Computed values

transition-state theory on r2SCAN+rVV10 gives the reaction Al-O + H2 → Al-H + H-O of one molecule with one Al-O bond in amorphous Al2SiO5 (at one 1.87 Å bond picked as typical, with the attacked Al bonded to 5 O, and the leaving O to 4 Al at angles of 84°, 123° and 138° to the bond) (remark: not checked against measurements; a learned potential made the glass; the search is unsure in glasses with a metal; no tunnelling or back reaction) a common logarithm of the rate constant in s⁻¹ at T = 400 °C, given a molecule neighboring the bond of -7.1, a log10 of the reaction rate per bond in s⁻¹ at 400 °C, in equilibrium with the gas at 1 bar of -15.6, a common logarithm of the rate constant in s⁻¹ at T = 900 °C, given a molecule neighboring the bond of 1.1 and a log10 of the reaction rate per bond in s⁻¹ at 900 °C, in equilibrium with the gas at 1 bar of -6.3.
rev-vdW-DF2 gives the reaction Mo((CH3)3CN)2(N(CH3)2)2* → Mo(CH3C(CH2)(CH3)N)((CH3)3CN)(N(CH3)2)2* + H* on Si-terminated tetragonal MoSi2(112) precovered with 19.4 Mo per nm² (1.65 nm² cell) (remark: this method missed its lab check on clean surfaces' barriers; an adsorbed state may be short-lived) an ETS − EIS, with the adsorbed reactant as initial state of 0.60 eV.
ωB97X-D3(BJ) gives the gas-phase reaction MoOCl4 + Si(OSiH3)3 → MoOCl3 + SiCl(OSiH3)3 (second reactant: a molecular model of an E′ centre, which is a threefold Si with an unpaired electron; surface modeled: silica) a ΔS_rxn at 298 K and 1 bar of 13.8 J/(mol K).
HSE06 ΔSCF on r2SCAN+rVV10 geometries predicts that a surface Hf atom (bonded to 6 O and H; 1.0 Å below the adsorbate-free surface's top heavy atom) beside reacted SiH3(NiPr2) (split into C6H16NSi (on Hf and O) and H (on Hf)) on bare monoclinic HfO2(001) (coverage 0.95 per nm²) (remark: its lab check passed, but had no case like this; the surface is metastable, as it has a lower form; other products may be lower; less sure for a transition metal in a compound) has an EB(Hf 4f7/2) − EB(substrate Hf 4f7/2) of -0.23 eV.